monoclinic calcium metaniobate (No. 12) | DFT (r2SCAN) | mean distance from Nb to its 5 nearest neighbours: 1.973 Å